r2SCAN molecular dynamics run on Cl-terminated Si(100)-(2×1) (one Cl per dimer atom), one impact of a neutral 25 eV Xe atom, normal incidence at 0 K, aimed 0.1 Å off the highest Si, the path missing an Cl 1.9 Å above the top by 0.75 Å and a top-level Si by 0.10 Å (remark: not checked against measurements; one trajectory, not a mean) finished: number of ruptured slab bonds left unhealed between the remaining atoms after relaxation = 2, count of newly formed bonds among the remaining slab atoms after relaxation = 2
r2SCAN molecular dynamics run on bare W(110), one impact of a neutral 25 eV Kr atom, incident along the normal, aimed at a point 0.1 Å from the highest W atom, on a line that passes 0.10 Å from W at the top and 1.48 Å from W 2.1 Å below the top, slab at 0 K (remark: not checked against measurements; one trajectory, not a mean) finished: number of unhealed bond breaks in the slab = 0.00